Relaxed structures from a DFT study of Sb on Al's site at the Al core of the 90° Shockley partial in AlSb (F-43m)

They can include metastable forms and reference structures, such as a clean host or a free molecule. Learned potentials proposed many of the starting structures, and made any amorphous part.

The defect in the dipole's cell (Al287Sb289), relaxed in r2SCAN:
576
Lattice="21.3824 -21.4636 0.0156 23.9224 21.4636 -0.0279 0 0 17.4789" pbc="T T T"
Sb 22.245 -18.337 0.018
Al 24.738 -17.429 0.021
Sb 24.628 -14.753 0.014
Sb 17.064 -14.749 0.012
Al 19.59 -13.853 0.016
Al 27.108 -13.805 0.006
Sb 11.951 -11.195 0.019
Sb 19.558 -11.172 0.013
Sb 27.084 -11.145 0.007
Al 22.083 -10.28 0.011
Sb 22.123 -7.603 0.014
Sb 29.618 -7.606 0.006
Al 9.37 -6.679 0.017
Al 17.088 -6.71 0.003
Al 24.646 -6.698 0.01
Al 32.127 -6.737 0.022
Sb 32.172 -4.079 0.021
Sb 9.272 -3.995 0.02
Sb 17.223 -4.029 -0.002
Sb 24.771 -4.025 0.015
Al 4.174 -3.123 0.016
Al 19.792 -3.142 0.008
Al 27.295 -3.107 -0.001
Sb 20.168 -0.477 0.003
Sb 27.637 -0.447 -0.003
Al 1.248 0.456 0.04
Al 22.699 0.453 -0.004
Sb 8.298 3.112 0
Sb 23.034 3.12 0.006
Sb 30.649 3.073 -0.002
Sb 38.581 3.083 0.01
Al 33.269 3.889 0.038
Al 25.58 4.033 0.006
Al 41.098 4.034 -0.007
Al 18.203 4.113 0.026
Sb 33.316 6.612 0.015
Sb 25.693 6.711 0.005
Sb 18.217 6.754 -0.008
Al 20.734 7.629 0.002
Al 28.234 7.599 0.01
Al 35.856 7.55 -0.008
Sb 20.732 10.291 0.001
Sb 28.266 10.282 0.002
Al 15.726 11.143 0.008
Al 23.241 11.192 -0.004
Al 30.802 11.169 0.009
Sb 15.694 13.792 0.046
Sb 23.191 13.864 -0.01
Sb 30.77 13.858 -0.005
Al 18.188 14.688 -0.015
Al 25.702 14.76 -0.01
Sb 25.585 17.434 -0.018
Al 20.55 18.314 -0.016
Sb 3.796 -0.454 0.104
Al 8.649 0.417 0.068
Al 34.691 -3.294 0.157
Al 15.092 0.605 0.324
Sb 35.169 -0.679 0.604
Al 12.722 0.606 1.411
Sb 37.816 -0.652 1.918
Sb 13.315 -3.909 2.023
Al 13.256 -6.621 2.119
Sb 31.245 -0.48 2.119
Sb 11.799 3.103 2.05
Al 7.051 4.09 2.149
Al 9.447 7.661 2.125
Sb 18.485 -18.324 2.195
Al 20.994 -17.42 2.203
Sb 20.867 -14.747 2.198
Sb 28.351 -14.716 2.176
Al 15.742 -13.902 2.197
Al 23.376 -13.852 2.197
Sb 15.743 -11.195 2.191
Sb 23.338 -11.178 2.194
Sb 30.818 -11.161 2.17
Al 18.282 -10.29 2.2
Al 25.844 -10.268 2.196
Al 33.334 -10.339 2.184
Al 10.692 -10.249 2.207
Sb 33.335 -7.702 2.187
Sb 18.327 -7.598 2.207
Sb 25.877 -7.599 2.195
Sb 10.703 -7.531 2.199
Al 20.871 -6.712 2.201
Al 28.389 -6.706 2.187
Sb 5.491 -3.998 2.209
Sb 21.004 -4.03 2.211
Sb 28.485 -4.036 2.186
Al 38.249 -3.281 2.168
Al 30.999 -3.157 2.198
Al 8.015 -3.052 2.245
Al 15.962 -3.11 2.165
Al 23.549 -3.118 2.198
Sb 23.864 -0.448 2.207
Al 19.058 0.421 2.226
Al 26.412 0.472 2.167
Al 42.819 0.475 2.168
Sb 4.602 3.116 2.189
Sb 19.322 3.098 2.2
Sb 26.824 3.132 2.194
Al 37.164 3.877 2.181
Al 21.837 4.031 2.199
Al 29.412 3.999 2.189
Sb 14.405 4.171 2.165
Sb 37.122 6.602 2.174
Sb 21.937 6.704 2.191
Sb 29.499 6.69 2.194
Sb 14.455 6.988 2.18
Al 32.062 7.547 2.208
Al 17.05 7.639 2.194
Al 24.457 7.617 2.191
Sb 16.976 10.284 2.198
Sb 24.487 10.294 2.186
Sb 32.089 10.26 2.191
Al 19.488 11.172 2.189
Al 27.011 11.194 2.186
Sb 19.433 13.833 2.183
Sb 26.98 13.876 2.18
Al 21.928 14.743 2.178
Al 29.505 14.781 2.183
Sb 21.808 17.412 2.167
Al 24.294 18.327 2.167
Sb 23.953 21 2.183
Al 35.834 -6.854 2.275
Sb 16.561 -0.482 2.254
Al 5.101 0.46 2.264
Sb 34.514 3.014 2.28
Sb 35.794 -4.213 2.368
Sb 7.706 -0.375 2.421
Al 33.726 0.429 2.542
Sb 12.746 -0.428 3.947
Al 38.908 0.44 4.203
Sb 14.502 -7.53 4.343
Al 12.143 -3.042 4.267
Sb 41.502 -0.461 4.275
Al 30.097 0.445 4.301
Sb 38.556 3.102 4.345
Al 41.095 4.019 4.342
Al 10.704 4.159 4.336
Sb 10.699 6.799 4.298
Al 20.544 18.336 4.339
Sb 22.251 -18.335 4.388
Al 24.746 -17.429 4.391
Sb 17.06 -14.763 4.376
Sb 24.62 -14.759 4.383
Al 19.587 -13.865 4.381
Al 27.113 -13.855 4.38
Sb 11.956 -11.194 4.386
Sb 19.56 -11.184 4.379
Sb 27.069 -11.192 4.377
Al 22.084 -10.289 4.38
Al 29.568 -10.311 4.366
Al 14.482 -10.245 4.367
Sb 29.567 -7.664 4.372
Sb 22.126 -7.611 4.38
Al 32.088 -6.881 4.373
Al 17.066 -6.674 4.391
Al 24.646 -6.701 4.379
Al 9.449 -6.561 4.391
Sb 32.076 -4.253 4.36
Sb 39.477 -4.092 4.382
Sb 17.165 -3.981 4.405
Sb 24.772 -4.028 4.379
Sb 9.471 -3.824 4.397
Al 4.146 -3.134 4.385
Al 19.758 -3.123 4.396
Al 27.296 -3.122 4.371
Sb 3.779 -0.462 4.386
Sb 27.576 -0.451 4.367
Al 15.256 0.318 4.408
Al 1.25 0.461 4.373
Al 22.69 0.455 4.423
Sb 23.044 3.122 4.388
Sb 30.656 3.088 4.4
Sb 8.233 3.248 4.36
Al 18.14 4.034 4.374
Al 25.586 4.04 4.378
Sb 33.316 6.633 4.422
Sb 18.188 6.693 4.391
Sb 25.705 6.721 4.375
Al 20.707 7.596 4.378
Al 28.246 7.618 4.372
Al 35.867 7.553 4.368
Al 13.176 7.675 4.437
Sb 13.21 10.311 4.372
Sb 20.718 10.263 4.372
Sb 28.291 10.308 4.368
Al 15.737 11.119 4.4
Al 23.227 11.176 4.371
Al 30.83 11.217 4.367
Sb 15.716 13.757 4.418
Sb 23.181 13.849 4.364
Sb 30.836 13.924 4.36
Al 18.187 14.707 4.374
Al 25.69 14.748 4.363
Sb 25.565 17.422 4.355
Al 34.508 -3.315 4.542
Sb 20.136 -0.457 4.476
Sb 15.639 3.037 4.465
Al 33.286 3.922 4.471
Al 8.812 0.655 4.705
Sb 33.992 -0.691 5.017
Al 11.164 0.64 5.801
Sb 31.386 -0.664 6.348
Sb 37.922 -0.504 6.445
Sb 15.767 -11.16 6.548
Sb 30.824 -11.17 6.548
Al 13.254 -6.612 6.549
Sb 13.306 -3.897 6.544
Al 30.962 -3.293 6.543
Al 38.212 -3.182 6.545
Al 42.75 0.453 6.487
Sb 11.903 3.155 6.452
Al 9.461 7.642 6.517
Sb 19.44 13.815 6.548
Sb 26.968 13.856 6.546
Al 21.924 14.754 6.544
Al 29.492 14.753 6.542
Sb 21.802 17.429 6.53
Al 24.291 18.341 6.536
Sb 23.942 21.016 6.522
Sb 18.453 -18.338 6.562
Al 20.971 -17.437 6.57
Sb 20.853 -14.76 6.571
Sb 28.353 -14.715 6.577
Al 15.791 -13.852 6.563
Al 23.365 -13.865 6.571
Sb 23.327 -11.189 6.569
Al 18.304 -10.277 6.564
Al 25.833 -10.284 6.562
Al 33.332 -10.315 6.584
Al 10.696 -10.248 6.571
Sb 33.329 -7.673 6.581
Sb 18.347 -7.594 6.56
Sb 25.86 -7.617 6.566
Sb 10.705 -7.531 6.572
Al 35.84 -6.849 6.608
Al 20.888 -6.709 6.566
Al 28.373 -6.745 6.563
Sb 28.442 -4.083 6.564
Sb 5.465 -4.034 6.559
Sb 21.025 -4.032 6.566
Al 7.975 -3.074 6.566
Al 15.918 -3.052 6.608
Al 23.572 -3.121 6.571
Sb 23.929 -0.456 6.586
Al 18.84 0.44 6.645
Al 4.888 0.45 6.611
Al 26.457 0.478 6.575
Sb 4.599 3.127 6.563
Sb 19.28 3.1 6.582
Sb 26.819 3.142 6.569
Sb 34.731 3.081 6.647
Al 21.811 4.019 6.567
Al 29.389 4.026 6.563
Al 37.272 4 6.569
Al 7.062 4.091 6.583
Al 14.365 4.073 6.585
Sb 14.447 6.726 6.555
Sb 21.928 6.696 6.566
Sb 29.493 6.711 6.563
Sb 37.188 6.692 6.551
Al 16.96 7.59 6.575
Al 24.451 7.605 6.561
Al 32.045 7.596 6.579
Sb 16.979 10.237 6.571
Sb 24.482 10.282 6.556
Sb 32.083 10.294 6.559
Al 19.478 11.153 6.557
Al 27.007 11.177 6.554
Sb 35.803 -4.208 6.654
Sb 7.375 -0.45 6.662
Sb 16.221 -0.364 6.793
Al 35.46 0.481 6.869
Sb 11.142 -0.442 8.306
Al 11.788 -3.045 8.631
Al 10.732 4.114 8.649
Sb 27.083 -11.151 8.748
Al 14.495 -10.27 8.739
Al 29.591 -10.271 8.735
Sb 14.538 -7.573 8.711
Sb 29.613 -7.612 8.748
Al 17.091 -6.696 8.746
Sb 39.468 -4.107 8.713
Sb 17.226 -4.013 8.744
Sb 41.621 -0.467 8.709
Sb 27.77 -0.449 8.691
Al 30.376 0.446 8.682
Al 39.077 0.4 8.664
Sb 8.299 3.119 8.732
Sb 30.7 3.112 8.719
Sb 38.572 3.067 8.745
Al 41.09 4.021 8.734
Sb 10.707 6.764 8.686
Al 13.204 7.627 8.736
Al 20.716 7.63 8.748
Al 35.873 7.568 8.739
Sb 13.209 10.271 8.736
Sb 20.731 10.293 8.746
Sb 28.268 10.278 8.745
Al 23.237 11.196 8.738
Sb 23.189 13.868 8.731
Sb 30.77 13.857 8.737
Al 18.182 14.697 8.723
Al 25.699 14.763 8.731
Sb 25.581 17.437 8.721
Al 20.541 18.322 8.718
Sb 22.241 -18.339 8.756
Al 24.736 -17.432 8.76
Sb 17.062 -14.757 8.754
Sb 24.626 -14.756 8.755
Al 19.588 -13.857 8.758
Al 27.109 -13.812 8.751
Sb 11.958 -11.181 8.761
Sb 19.559 -11.172 8.756
Al 22.085 -10.279 8.756
Sb 22.128 -7.599 8.758
Al 32.126 -6.752 8.767
Al 9.369 -6.679 8.759
Al 24.654 -6.695 8.757
Sb 32.177 -4.09 8.763
Sb 9.272 -3.997 8.763
Sb 24.79 -4.016 8.761
Al 4.171 -3.122 8.755
Al 19.797 -3.131 8.756
Al 27.325 -3.108 8.759
Sb 3.783 -0.454 8.837
Sb 20.18 -0.468 8.759
Al 8.653 0.429 8.809
Al 1.229 0.453 8.769
Al 22.718 0.453 8.76
Sb 23.035 3.122 8.755
Sb 15.647 3.256 8.754
Al 25.58 4.032 8.758
Al 33.307 3.957 8.785
Al 18.136 4.094 8.759
Sb 18.213 6.743 8.757
Sb 25.695 6.71 8.751
Sb 33.324 6.66 8.75
Al 28.236 7.594 8.756
Al 15.727 11.108 8.751
Al 30.801 11.17 8.752
Sb 15.709 13.748 8.762
Al 34.698 -3.289 8.878
Al 15.077 0.671 9.074
Sb 35.176 -0.677 9.234
Al 12.714 0.66 10.149
Sb 13.317 -3.901 10.762
Sb 37.805 -0.645 10.764
Sb 11.937 3.172 10.802
Sb 18.478 -18.328 10.938
Al 20.988 -17.423 10.943
Sb 20.867 -14.748 10.939
Sb 28.358 -14.719 10.917
Al 15.746 -13.899 10.94
Al 23.377 -13.851 10.938
Sb 15.748 -11.191 10.931
Sb 23.344 -11.175 10.936
Sb 30.82 -11.166 10.915
Al 18.286 -10.282 10.941
Al 25.851 -10.263 10.938
Al 33.331 -10.328 10.934
Sb 33.323 -7.688 10.947
Sb 18.333 -7.587 10.948
Sb 25.89 -7.593 10.939
Sb 10.706 -7.528 10.94
Al 20.879 -6.702 10.945
Al 28.403 -6.694 10.936
Al 13.257 -6.61 10.86
Sb 5.49 -3.998 10.948
Sb 28.518 -4.023 10.944
Al 38.234 -3.277 10.916
Al 15.959 -3.078 10.906
Al 23.573 -3.109 10.947
Sb 23.951 -0.445 10.942
Al 26.542 0.452 10.92
Al 42.794 0.468 10.903
Sb 4.6 3.117 10.927
Sb 19.302 3.116 10.938
Sb 26.846 3.124 10.93
Al 37.17 3.873 10.926
Al 21.815 4.032 10.94
Al 29.434 3.98 10.946
Al 7.053 4.085 10.886
Al 14.373 4.163 10.897
Sb 37.132 6.602 10.918
Sb 21.934 6.706 10.931
Sb 29.512 6.676 10.931
Sb 14.455 6.8 10.927
Al 16.968 7.623 10.935
Al 24.452 7.617 10.932
Al 9.46 7.651 10.867
Sb 16.978 10.271 10.943
Sb 24.486 10.295 10.925
Sb 32.091 10.265 10.934
Al 19.474 11.178 10.927
Al 27.01 11.194 10.926
Sb 19.426 13.841 10.922
Sb 26.978 13.876 10.919
Al 21.92 14.75 10.916
Al 29.503 14.782 10.924
Sb 21.797 17.419 10.904
Al 24.284 18.331 10.903
Sb 23.937 21.003 10.913
Al 10.695 -10.246 10.951
Al 35.843 -6.907 10.977
Sb 35.815 -4.294 11.041
Sb 21.021 -4.019 10.953
Al 31.043 -3.149 10.962
Al 8.013 -3.048 10.985
Sb 16.546 -0.454 10.994
Sb 31.34 -0.479 10.958
Al 19.039 0.442 10.966
Al 5.097 0.46 10.997
Sb 34.524 3.051 10.996
Al 32.068 7.553 10.96
Sb 7.7 -0.372 11.155
Al 33.826 0.448 11.179
Sb 12.764 -0.416 12.674
Al 12.151 -3.019 13.003
Al 38.948 0.404 13.001
Sb 15.562 3.104 13.048
Al 10.72 4.131 12.997
Sb 10.716 6.783 13.035
Sb 22.255 -18.331 13.128
Al 24.751 -17.424 13.13
Sb 17.061 -14.769 13.118
Sb 24.63 -14.752 13.123
Al 19.586 -13.864 13.121
Al 27.123 -13.841 13.114
Sb 11.958 -11.198 13.127
Sb 19.564 -11.182 13.118
Sb 27.088 -11.173 13.118
Al 22.088 -10.283 13.12
Al 29.587 -10.275 13.103
Al 14.482 -10.243 13.106
Sb 22.137 -7.605 13.12
Sb 29.607 -7.619 13.12
Sb 14.503 -7.528 13.081
Al 32.115 -6.758 13.127
Al 17.065 -6.666 13.129
Al 24.659 -6.691 13.122
Al 9.449 -6.555 13.129
Sb 39.472 -4.083 13.13
Sb 17.164 -3.971 13.139
Sb 24.803 -4.018 13.123
Sb 9.476 -3.819 13.134
Al 4.142 -3.133 13.121
Al 19.758 -3.113 13.13
Al 27.334 -3.104 13.138
Sb 35.114 -0.68 13.136
Sb 3.778 -0.46 13.121
Sb 41.547 -0.453 13.054
Sb 27.706 -0.447 13.137
Al 15.257 0.416 13.143
Al 1.249 0.463 13.103
Al 22.709 0.453 13.138
Sb 23.042 3.122 13.119
Sb 38.546 3.076 13.097
Sb 8.236 3.257 13.102
Al 18.062 4.017 13.106
Al 25.591 4.03 13.115
Al 41.076 4.009 13.087
Sb 18.179 6.685 13.111
Sb 25.709 6.714 13.109
Al 35.869 7.546 13.111
Al 20.688 7.595 13.11
Al 28.251 7.61 13.108
Al 13.203 7.665 13.093
Sb 13.21 10.305 13.113
Sb 20.715 10.263 13.105
Sb 28.293 10.302 13.104
Al 15.73 11.13 13.131
Al 23.222 11.178 13.108
Al 30.831 11.215 13.11
Sb 23.177 13.851 13.1
Sb 30.836 13.924 13.101
Al 18.18 14.719 13.113
Al 25.686 14.75 13.1
Sb 25.56 17.424 13.091
Al 20.543 18.344 13.084
Sb 32.148 -4.111 13.161
Al 34.64 -3.253 13.192
Sb 20.146 -0.449 13.197
Sb 30.672 3.074 13.152
Al 33.287 3.906 13.214
Sb 33.324 6.623 13.164
Sb 15.71 13.769 13.161
Al 30.288 0.393 13.263
Al 8.807 0.665 13.435
Al 11.168 0.64 14.508
Al 42.804 0.46 15.235
Sb 11.9 3.158 15.161
Al 14.363 4.073 15.191
Al 9.464 7.649 15.222
Sb 18.458 -18.335 15.304
Al 20.974 -17.432 15.31
Sb 20.86 -14.754 15.309
Sb 28.357 -14.708 15.316
Al 15.776 -13.867 15.3
Al 23.372 -13.855 15.307
Sb 15.76 -11.172 15.286
Sb 23.339 -11.178 15.306
Sb 30.83 -11.161 15.285
Al 10.693 -10.252 15.309
Al 18.297 -10.283 15.3
Al 25.845 -10.263 15.297
Al 33.333 -10.29 15.3
Sb 18.344 -7.599 15.294
Sb 25.887 -7.593 15.307
Sb 33.335 -7.647 15.318
Sb 10.703 -7.535 15.309
Al 20.884 -6.711 15.301
Al 28.401 -6.69 15.303
Al 13.251 -6.616 15.286
Sb 5.463 -4.034 15.295
Sb 21.022 -4.034 15.296
Sb 28.525 -4.028 15.32
Sb 13.303 -3.901 15.278
Al 38.23 -3.154 15.303
Al 7.974 -3.075 15.297
Al 15.913 -3.061 15.348
Al 23.568 -3.122 15.3
Al 31.017 -3.046 15.324
Sb 23.923 -0.458 15.306
Sb 31.702 -0.489 15.334
Sb 37.945 -0.484 15.271
Al 4.888 0.451 15.348
Al 26.454 0.467 15.292
Sb 4.603 3.129 15.307
Sb 19.267 3.101 15.297
Sb 26.825 3.134 15.303
Al 21.805 4.017 15.3
Al 29.398 4.024 15.308
Al 37.236 3.955 15.307
Al 7.066 4.097 15.312
Sb 14.449 6.724 15.257
Sb 21.928 6.694 15.292
Sb 29.493 6.709 15.302
Sb 37.175 6.658 15.293
Al 16.957 7.602 15.283
Al 24.452 7.601 15.292
Al 32.049 7.578 15.322
Sb 16.973 10.253 15.311
Sb 24.482 10.279 15.29
Sb 32.084 10.282 15.301
Al 19.477 11.153 15.289
Al 27.006 11.175 15.289
Sb 19.438 13.813 15.283
Sb 26.967 13.855 15.281
Al 21.923 14.753 15.284
Al 29.49 14.753 15.28
Sb 21.804 17.426 15.271
Al 24.294 18.339 15.278
Sb 23.98 21.017 15.272
Al 35.842 -6.807 15.352
Sb 35.81 -4.168 15.391
Sb 7.376 -0.45 15.394
Al 18.837 0.438 15.37
Sb 34.698 3.002 15.386
Sb 16.217 -0.374 15.499
Al 35.324 0.357 15.532
Sb 11.142 -0.442 17.029
Al 30.207 0.399 17.313
Sb 15.717 3.174 17.347
Al 10.716 4.139 17.311
Sb 14.533 -7.583 17.447
Al 11.791 -3.053 17.368
Al 39.177 0.445 17.39
Sb 10.691 6.778 17.421
Al 13.177 7.646 17.383
Al 14.488 -10.282 17.475
Al 29.59 -10.264 17.466
Sb 39.48 -4.123 17.455
Sb 41.681 -0.47 17.455
Sb 13.213 10.287 17.463
